DFT results

| Compound | Symmetry | Case | Theory | Result |
|---|---|---|---|---|
| MgHg3S2Se2 | R3m | - | DFT (PBEsol) | ΔHf -0.48 eV atom⁻¹ |
| Mg2PtAg | P4/mmm | - | PET-MAD-S 1.6 (machine-learned potential) | ΔHf -0.59 eV atom⁻¹ |
| SrPtZn2Ga | Imm2 | - | DFT (PBEsol) | density of states within about 0.2 eV of the Fermi energy 0.452 states/eV per atom; modulus of rigidity (Hill average) 24.80 GPa; VRH-averaged elastic modulus E 66.81 GPa; directionally averaged bare plasma frequency 5.342 eV; ⟨ρλ⟩ (orientational average) 12.61 10⁻¹⁶ Ω m²; Poisson's ratio (Hill) 0.347 |
| In4GaP2Sb3 | R3m | +2% biaxial strain in the (0001) plane | B3PW91 | calculated band gap 0.20 eV |